Q: What does PBEsol ΔSCF on r2SCAN+rVV10 geometries give for a Cl atom (in Cl3Hf; bonded to Hf, and to Al of the surface; Cl-Hf 2.60 Å, Cl-surface Al 2.24 Å) of the adsorbed product of the step HfCl4 → HfCl3* + Cl* on bare α-Al2O3(0001) (coverage 0.73 per nm²) (remark: its lab check passed, but had no case like this; the product may have lower forms)?
A: The chlorine 2p3/2 ionisation energy referred to the adsorbate-free surface's vacuum level after calibration against a single measured line is 204.77 eV.

Task: estimate the r2SCAN ΔSCF on r2SCAN+rVV10 geometries result for a Cl atom (bonded to Al of the surface) of the adsorbed product of the step MoCl4* → MoCl3* + Cl* (earlier: MoCl5 dissociates at its bond to Cl) on bare Al(111) (coverage 0.91 per nm²) (remark: its lab check passed, but had no case like this; the product may have lower forms).
Answer: Cl 2p3/2 XPS peak position on a Fermi-referenced binding-energy scale calibrated with one measured line 198.51 eV